DFT results

Crystal	Symmetry	System	Theory	G/A (ballistic) across (001) [×10¹⁵ S/m²]	G/A (ballistic) across (110) [×10¹⁵ S/m²]	G/A (ballistic) across (111) [×10¹⁵ S/m²]
BaPtP	P213	r2SCAN structure	DFT (r2SCAN)	0.136	0.138	0.139